Task: estimate the r²SCAN+rVV10 result for a surface O atom (bonded to 3 Ti, and to Mo of the adsorbate; 1.3 Å below the adsorbate-free surface's top heavy atom) beside the adsorbed product of the step MoO2Cl2 → MoO2Cl* + Cl* on bare rutile TiO2(110) (coverage 0.87 per nm²) (remark: the product may have lower forms).
Answer: length of the shortest oxygen–titanium bond 1.95 Å, maximum O–Ti bond length 2.11 Å and surface–adsorbate O–Mo bond length 2.36 Å